First-principles data

crystal & system & method & Wiberg index of the scissile Ga–N bond to the leaving group & q_IAO(central Ga) [e] & leaving N atom charge (IAO) [e] \\
\hline
second intermediate (Int2) for HF2⁻ attack on Ga(OH)F(H2O)-NHGa(OH)2(H2O) (a cluster representing GaN) leading to Ga–N bond rupture in water & 3 further explicit waters, etchant at 1 mol/L, a path on which the metal first binds the new group; at this point: with the bond whole and a new group other than water on the metal & ωB97M-V/SMD//B3LYP-D4 & 0.46 & 1.34 & -0.94 \\